Calculations on the recoil ejection of Zn from the surface of bare zinc-blende ZnS(110) (PKA: Zn with 3 Zn–S bonds to the surface, depth from topmost atom: 0.56 Å, E_PKA = 7.413 eV, direction: outward normal, cell: 1.22 nm², temperature: 0 K, one trajectory) with r2SCAN molecular dynamics yield a restoring force on the zinc atom at t = 125.52 fs of 1.10 eV/Å and a restoring force on the zinc atom at t = 180.72 fs of 0.07 eV/Å.

With r2SCAN molecular dynamics, we obtain for the recoil ejection of Zn from the surface of rearranged form of amorphous InGaZnO4 with OH, then modified (OH replaced by Br: 3.4 per nm²) (kick along the outward normal to the Zn atom, which has 3 Zn-O and 1 Zn-Br bonds to the surface and lies 1.80 Å below the highest atom, 1.16 nm² cell at 0 K, one trajectory after a recoil of 13.34 eV) (remark: a learned potential made the glass) a restoring force on the zinc atom at t = 8.54 fs of 2.88 eV/Å, a restoring force on the zinc atom at t = 17.52 fs of 4.12 eV/Å, a restoring force on the zinc atom at t = 26.52 fs of 2.64 eV/Å, a restoring force on the zinc atom at t = 37.02 fs of 2.23 eV/Å, a restoring force on the zinc atom at t = 47.52 fs of 2.69 eV/Å and a restoring force on the zinc atom at t = 59.52 fs of 3.29 eV/Å.